Calculations on Co(CO)4* → Co(CO)3* + CO* on CoSi2(111) with Si termination and a CH3 precoverage of 5.4 per nm² (cell cross-section 1.12 nm^2) with optB88-vdW//rev-vdW-DF2 (remark: the same calculation in rev-vdW-DF2 missed its lab check on clean surfaces' barriers; the surface itself rearranges; only an estimate, as no saddle converged) yield a transition-state energy relative to the adsorbed reactant of 0.40 eV.

Calculations on an O atom (of a hydroxyl; neighbours Zn at 2.12 Å (which has 4 O), Zn at 2.13 Å (4 O), In at 2.21 Å (6 O); H at 0.996 Å; 1.0 Å from the defect) at interstitial H (charge +1; as a hydroxyl; nearest metals Zn at 2.5 Å, In at 2.6 Å, Zn at 2.6 Å, In at 2.8 Å and In at 3.0 Å) in amorphous InGaZnO4 with a low mass density of 4.75 g cm⁻³ with r2SCAN with a full core hole (remark: such values missed their lab check; a learned potential made the glass) yield an O K-edge onset energy relative to that of the same atom in the defect-free cell of 1.77 eV and an O K-edge XAS spectral centroid relative to that of the same atom in the absence of the defect of 1.15 eV.

Calculations on a complex of a Mg atom occupying a Si lattice site and interstitial C in 4H-silicon carbide (#186) (4H polytype, charge -1, spin 1/2, on the quasi-cubic site of Si, about Cs symmetry, nucleus: Si with 4 C at 1.82 to 1.91 Å, 3.28 Å from the atom with the most spin, mean of 2 alike) with r2SCAN on HSE06 geometries (remark: rough, as it's sensitive to the k-mesh; the isotropic part lacks core polarization) yield a Si-29 contact hyperfine constant of -12.3 MHz and a b(²⁹Si) (A∥ = a + 2b) of -0.10 MHz.

Calculations on gaseous BFI (name: fluoroiodoboron) with binary-encounter-Bethe (BEB) theory on G0W0 levels//ωB97X-D3(BJ) (remark: not checked against measurements) yield a position of the maximum in the electron ionisation cross-section of 65 eV.

Calculations on Ti-for-W substitution in a suspended 2H Janus WSSe monolayer with r2SCAN+rVV10 (remark: not checked against measurements) yield an E_form (neutral, hcp Ti and bcc W references) of -0.73 eV.

With r2SCAN+rVV10//rev-vdW-DF2, we obtain for the reaction Mo((CH3)3CN)2Cl2* → Mo((CH3)3CN)Cl2* + (CH3)3CN* on Mo(110) precovered with 3.4 C2H5 per nm² (cell cross-section 1.75 nm^2) (remark: the same calculation in rev-vdW-DF2 missed its lab check on clean surfaces' barriers; it may split as it lands) a transition-state energy relative to the adsorbed reactant of 0.65 eV.

With HSE06 on r2SCAN geometries, we obtain for an O atom (bonded to 2 Ga and 1 Zn; 3.08 Å from the defect) at an O vacancy (charge +2; the missing O was bonded to 2 Ga and 1 Zn; nearest metals Zn at 2.2 Å, Ga at 2.7 Å, Ga at 3.3 Å, Ga at 3.5 Å and Zn at 3.5 Å) in amorphous gallium zinc oxide with an atomic Ga:Zn ratio of 2:1 (remark: such values missed their lab check; a learned potential made the glass) a ¹⁷O quadrupolar coupling constant C_Q of 6.75 MHz.

With DD-r2SCAN, we obtain for a complex of a Sn atom occupying a Hf lattice site and a Ta atom occupying a Hf lattice site in monoclinic hafnium oxide (#14) (total magnetic moment 0 μB for q = +1 and 1 μB for q = 0, metastable configuration at q = 0) (remark: one charge is never the lowest (negative U); from an extrapolated curve; such barriers missed their lab check, and real ones can be far lower) a classical barrier to electron trapping by the defect in charge state +1, from configuration-coordinate curves of 0.13 eV.

Calculations on the reaction Rh(CH2CHCHCH2)(Cp)* → Rh(cyclo[CCHCHCHCH])(CH2CHCHCH2)* + H* on Rh(211) precovered with 7.9 NH per nm² (cell cross-section 1.78 nm^2) with rev-vdW-DF2 (remark: this method missed its lab check on clean surfaces' barriers) yield a transition-state energy relative to the adsorbed reactant of 0.77 eV and a TS energy vs. gas-phase reactant of -0.20 eV.

With r2SCAN+rVV10, we obtain for the band of the C-O stretch of CO bonded to Ru (mixed with the C-O stretch of CO bonded to Al; the higher in wavenumber of 2 such; one mode per cell) at the reacting site after the step Ru(dmbd)(CO)3 → Ru(dmbd)(CO)2* + CO* (dmbd = 2,3-dimethylbutadiene) on clean Al(111) surface (supercell cross-section 1.1 nm²) (remark: the product may have lower forms) a bond length averaged over the stretching bonds of 1.157 Å, a longitudinal interatomic force constant (Cartesian IFC) of the bond of 93.7 eV/Å² and a proportion of the band due to the named motion of 51 %.

With DD-PBE0 on HSE06 geometries, we obtain for a complex of a Ga atom occupying an Al lattice site and a N atom occupying an O lattice site in α-alumina (charge 0, spin 1/2, about C1 symmetry, nucleus: Al with 5 O at 1.84 to 2.02 Å and 1 N at 2.03 Å, 2.03 Å from the atom with the most spin) a quadrupole coupling constant CQ(²⁷Al) of -2.76 MHz and a N↑ − N↓ in the atom's Voronoi cell of 0.011 electrons.

With collision theory for hard spheres 5 Å across, we obtain for the gas-phase ligand exchange Ni(dmap)2 + AlH3 → NiH(dmap) + AlH2(dmap) (dmap: 1-dimethylamino-2-propoxide) (remark: not checked against measurements; no saddle was found, and the real rate may be far lower; needs a change of spin, so may be far slower; the pair may be trapped as a complex) a decadic logarithm of an upper limit on the high-pressure rate constant k∞ (cm³ molecule⁻¹ s⁻¹) on the triplet potential energy surface at 100 °C of -9.4, a decadic logarithm of an upper limit on the high-pressure rate constant k∞ (cm³ molecule⁻¹ s⁻¹) on the triplet potential energy surface at 200 °C of -9.3, a decadic logarithm of an upper limit on the high-pressure rate constant k∞ (cm³ molecule⁻¹ s⁻¹) on the triplet potential energy surface at 300 °C of -9.3 and a decadic logarithm of an upper limit on the high-pressure rate constant k∞ (cm³ molecule⁻¹ s⁻¹) on the triplet potential energy surface at 400 °C of -9.2.

With DFT (LDA), we obtain for polar orthorhombic (Pca21) Hf0.25Zr0.75O2 with Ba on 3.12% of the cation sites and compensating vacancies on 1.56% of the O sites (stress-free, one quasi-random Zr24Hf7BaO63 cell) (remark: not checked against measurements) a mean electronic dielectric constant of 5.40.

With r2SCAN+rVV10, we obtain for an unsupported (101) nanosheet comprising 6 cationic layers of t-HfO2 (P42/nmc) (indexed on a 3.6 × 3.6 × 5.2 Å cell, with 2 H2O taken up on each face, doped with 2 La for Hf and 1 O vacancy per 45 Å² cell, dopants in the outermost cation layer at the face with the lower vacuum level before doping) (remark: not checked against measurements; includes the doped film's leaving its phase; includes a lasting rearrangement of the host; sensitive to the arrangement of H; the k-mesh can miss a band edge) an ionisation energy at the face with the higher vacuum level before doping of 6.92 eV, an ionisation energy at the face with the lower vacuum level before doping of 4.45 eV, a χ at the face whose vacuum level was higher before doping of 3.50 eV, an EA, face with the lower undoped vacuum level of 1.03 eV and a calculated band-gap energy (counting any surface states) of 3.42 eV.

Calculations on dissociation of adsorbed SiH3CH3 into adsorbed CH3 and SiH3 on the Si-terminated (112) surface of tetragonal WSi2 carrying 16.9 F atoms per nm² (cell cross-section 1.24 nm^2) with rev-vdW-DF2 (remark: this method missed its lab check on clean surfaces' barriers; the surface itself rearranges; the layer rearranges into a lower form than its reference; the layer has a lower arrangement that the search missed; the barrier may be too high, as the path starts above the reactants' lowest state; counts from the reactant's rearranged layer; the top may be too high, as its layer is in a higher form than the reactant's; may include a further rebuilding of the surface; only an estimate, as no saddle converged) yield a transition-state energy relative to the adsorbed reactant of 5.76 eV.

With LDA on PBEsol geometries, we obtain for Ru60Al15N25 (amorphous) (melt-quench model) (remark: its elements have begun to separate, so it may depend on the cell's size; a learned potential made the glass) a N(EF) of 0.72 states/(eV atom).

With transition-state theory on r2SCAN+rVV10, we obtain for a single W adatom on Ta(110) with Mo in a quarter of its top layer (remark: not checked against measurements; the added element's arrangement is assumed) a hopping rate per path in the easiest direction at 25 °C of 7e-11 s⁻¹, a hopping rate per path in the easiest direction at 100 °C of 2.3e-06 s⁻¹, a hopping rate per path in the easiest direction at 250 °C of 0.34 s⁻¹ and a hopping rate per path in the easiest direction at 400 °C of 240 s⁻¹.

With DD-PBE0 on HSE06 geometries, we obtain for a Tc atom occupying a Ti lattice site in antiferrodistortive strontium titanate (charge +2, spin 1/2, about C1 symmetry, nucleus: O with 1 Tc at 1.87 Å, 1 Ti at 2.13 Å and 2 Sr at 2.73 to 2.75 Å, 1.87 Å from the atom with the most spin) (remark: some of the distortion may be the host's own) a ¹⁷O A_iso of -5.08 MHz, a ¹⁷O anisotropic hfi parameter (A∥ − a)/2 of -16.8 MHz and a N↑ − N↓ in the atom's Voronoi cell of 0.101 electrons.

With DFT-HSE06, we obtain for a Hf atom (bonded to 5 O at 1.97 to 2.29 Å and 1 N at 2.25 Å; 2.1 Å into the amorphous HfO2 from the SiO2/HfO2 interface nearest the channel's upper face) in a stack of HfO2/nitrided SiO2 bilayer on a (001)-oriented silicon substrate (remark: one small model of the interface) a Hf IAO charge (ground state) of 1.55 e.

With DFT-r2SCAN, we obtain for ruthenium interstitial in amorphous Ge2As3Se5 (most stable site in each amorphous cell, cell-averaged) (remark: not checked against measurements; a learned potential made the glass; the guest binds to a flaw of the glass in some cells; inside a band) a (+2/+1) level relative to the valence band maximum of -0.11 eV.

Calculations on the recoil ejection of GeCl from the surface of surface obtained by adding 0.8 HCl units per nm² to clean Ge(100) with p(2×2) dimer buckling (single trajectory, recoil energy 6.716 eV, whole GeCl group kicked along the outward surface normal, 3 Ge–Ge bonds to the surface, group's Ge atom 2.04 Å below the topmost atom, 1.28 nm² cell, 0 K) with r2SCAN molecular dynamics yield a GeCl displacement along the outward normal at t = 165.79 fs of 3.52 Å, a GeCl displacement along the outward normal at t = 209.79 fs of 4.02 Å and a GeCl displacement along the outward normal at t = 260.39 fs of 4.51 Å.

Calculations on a Hf atom (bonded to 6 O at 2.04 to 2.22 Å; 5.2 Å from the defect's centre; at the interface) at an O vacancy with added N (charge +4; spin moment 1 μB; at the interface) in a stack of amorphous HfO2/amorphous InGa3Zn2O8 heterostructure with PBEsol ΔSCF on HSE06 geometries (remark: atoms' shifts narrowly missed their lab check; one small model of the interface; includes a wider rearrangement of the stack; atoms move off their sites; the frozen core made Hf's shifts 21% too large in test molecules) yield a Hf 4f chemical shift due to initial-state effects, relative to the same atom in the defect-free system of 0.87 eV and a final-state contribution to the Hf 4f core-level shift relative to the same atom without the defect of -0.03 eV.

Calculations on the reaction Ti(N(CH3)2)2(NH3)(Cp)* → Ti(N(CH3)2)(NH3)(Cp)* + N(CH3)2* on N/Ti-terminated TiN(100) with RPBE//rev-vdW-DF2 (remark: the barrier may be too low, as DFT didn't follow the whole path) yield a transition-state energy relative to the adsorbed reactant of 0.76 eV.

Calculations on the reaction 4/3 Al(CH3CH(CH2)CH3)3(g) + 1/2 [RhCl(CO)2]2(g) → RhAl(s) + 1/3 AlCl3(g) + 4 CH3C(CH2)CH3(g) + 2 CO(g) + 2 H2(g) with r2SCAN+rVV10//rev-vdW-DF2 (remark: this method missed its lab check, putting depositions too far uphill) yield a ΔE_elec of reaction of 1.57 eV, a reaction Gibbs energy at 200 °C with all gaseous species at partial pressures of 1 bar of -3.59 eV, a reaction Gibbs energy at 300 °C with all gaseous species at partial pressures of 1 bar of -4.51 eV and a reaction Gibbs energy at 400 °C with all gaseous species at partial pressures of 1 bar of -5.44 eV.